compound  system  functional  remark  aluminum 2p3/2 core-electron binding energy shift (ΔCEBE) from the same level in the substrate [eV]  Al 2p3/2 CLS in the initial-state approximation, relative to the substrate peak [eV]  final-state (screening) contribution to the Al 2p3/2 binding energy shift from the substrate line [eV]
bare a-Al2O3  surface Al atom (bonded to 3 O, and to C of the adsorbate; 0.2 Å below the adsorbate-free surface's top heavy atom) beside reacted AlMe2Cl (split into C2H6Al (on Al and O) and Cl (on Al)), coverage 0.90 per nm²  r2SCAN ΔSCF on r2SCAN+rVV10 geometries  its lab check passed, but had no case like this; one small patch, and a learned potential made the glass; other products may be lower  0.31  0.12  0.19